First-principles data

Formula; Space group; Functional; Mean atomic volume [Å^3/atom]
KO6ThTiY; P4/nmm; r²SCAN+rVV10; 13.9
LiNiSb; F-43m; HSEsol; 16.1
H4Si2C2OF2; Imm2; r²SCAN+rVV10; 10.7
Au2Cd2O7; Fd-3m; DFT-r2SCAN; 12.2